[r2SCAN+rVV10] solid SnF4 (space group I4/mmm), etch reaction SnF4(s) + 2 CF3COOH(g) → SnF2(CF3COO)2(g) + 2 HF(g): overall energy of reaction per atom etched = 1.79 eV